Computed values

Within r²SCAN+rVV10, Th4As3Se (Pmmm) is found to have a density of 9.59 g/cm³, an energy above competing phases of 1 meV/atom, a cohesive energy of 6.31 eV/atom and a states at Fermi level of 0.58 per eV per atom.
Within r²SCAN, Tl5BiTe4 (C2/m) is found to have a density of 7.87 g/cm³, an energy above competing phases of 45 meV/atom and a cohesive energy of 2.50 eV/atom.
Sc3SnO (Cmcm) was studied in r²SCAN+rVV10, where its density equals 5.05 g/cm³, its energy above competing phases equals 36 meV/atom, its cohesive energy equals 5.48 eV/atom and its states at Fermi level equals 0.60 per eV per atom.
Within r²SCAN, PrPd2PtB (P4mm) is found to have a density of 11.23 g/cm³, an energy above competing phases of 16 meV/atom and a states at Fermi level of 0.16 per eV per atom.
Within r²SCAN+D4, As4Se3 (R-3m) is found to have a density of 5.52 g/cm³, an energy above competing phases of 35 meV/atom and a states at Fermi level of 0.04 per eV per atom.
PrZnGeO (P4/nmm) was studied in r²SCAN, where its density equals 6.44 g/cm³ and its states at Fermi level equals 0.355 per eV per atom.
Within HSE, Cu2InSe2S (P-3m1) is found to have a density of 5.29 g/cm³ and an energy above competing phases of 100 meV/atom.
Within r²SCAN+D4, HgZn7P8Se8S16 (C2) is found to have a density of 3.96 g/cm³ and an energy above competing phases of 17 meV/atom.
Within r²SCAN, LiGe3SbTe5 (R3m) is found to have a density of 5.82 g/cm³ and a cohesive energy of 2.92 eV/atom.
antiperovskite Yb3SnO (Pm-3m) was studied in r²SCAN+rVV10, where its density equals 10.26 g/cm³, its energy above competing phases equals -70 meV/atom, its cohesive energy equals 4.44 eV/atom and its states at Fermi level equals 0.44 per eV per atom.
Within r²SCAN, Ag2Nb4O11 (Cc) is found to have a density of 6.09 g/cm³, an energy above competing phases of 4 meV/atom and a cohesive energy of 6.11 eV/atom.
Within r²SCAN, Sr2ScMoO6 (P2_1/c) is found to have a density of 5.32 g/cm³, an energy above competing phases of -19 meV/atom and a cohesive energy of 6.13 eV/atom.
Within r²SCAN, GaO (Imm2) is found to have a density of 4.65 g/cm³, an energy above competing phases of 37 meV/atom and a cohesive energy of 4.57 eV/atom.
Within r²SCAN+rVV10, Ag16AuIn15Te24Se8 (P1) is found to have a density of 6.01 g/cm³, an energy above competing phases of 26 meV/atom, a cohesive energy of 3.08 eV/atom and a states at Fermi level of 0.22 per eV per atom.
Within r²SCAN+rVV10, VWAsP (Pmn2_1) is found to have a density of 9.53 g/cm³, an energy above competing phases of 56 meV/atom, a cohesive energy of 5.48 eV/atom and a states at Fermi level of 0.46 per eV per atom.
BaPd2Zn2 (I4/mmm) was studied in r²SCAN, where its density equals 7.54 g/cm³, its energy above competing phases equals 58 meV/atom, its cohesive energy equals 3.16 eV/atom and its states at Fermi level equals 0.34 per eV per atom.